Simulation summary

Formula & Space group & Theory & Maximum site-projected spin moment [μB] \\
\hline
MgVI$_{4}$ & R-3m, rhombohedral & rVV10 & 2.783 \\